We ran r²SCAN+rVV10 on the band of the bend of CH bonded to two C and Ru (mixed with the C-C stretch of CH bonded to two C and Ru; the 4th highest in wavenumber of 5 such; one mode per cell) at the reacting site before the step O-Ru(C5H5)* + H2O → O-Ru(OH)* + CpH (earlier: RuCp2 binds at O-H and loses Cp as CpH) on α-cristobalite SiO<sub>2</sub>(101) surface with 4.9 single silanol groups per nm² (1.6 nm² cell) (remark: such values missed their lab check in r2SCAN+rVV10) and found that its band position (harmonic approximation) is 990 cm-1 and its harmonic freq. (deuterated, H → D) is 768 cm-1.

When the band of the C-O stretch of O bonded to C and W (mixed with the umbrella of CH3 bonded to C; the lower in wavenumber of 2 such; 2 modes per cell) at the reacting site after the step Ru(dmbd)(CO)3 → Ru(dmbd)(CO)2* + CO* (dmbd = 2,3-dimethylbutadiene) on pristine W(110) (1.1 nm² cell) is calculated with r²SCAN+rVV10 (remark: such values missed their lab check in r2SCAN+rVV10; the product may have lower forms), the harmonic freq. (intensity-weighted avg.) is 1383 cm-1 and the harmonic freq. (deuterated, H → D) is 1342 cm-1.

We ran PBEsol at r²SCAN's lattice on Se on As's site next to Si on As's site in zinc-blende GaAs (space group F-43m) (charge 0, Cs symmetry, local vibrational mode: the highest of 3) and found that its harmonic vibrational frequency (64-site supercell, single k-point) is 390 cm-1.

We ran rev-vdW-DF2 on the band of the up-and-down vibration of H bonded to three Mo (mixed with the in-plane vibration of H bonded to three Mo; the lower in wavenumber of 2 such; one mode per cell) at the reacting site after the step SiH3* → SiH2* + H* (earlier: SiH4 dissociates at its bond to H) on bare Mo(110) (1.1 nm² cell) (remark: such values missed their lab check in r2SCAN+rVV10; the product may have lower forms) and found that its band position (harmonic approximation) is 1112 cm-1.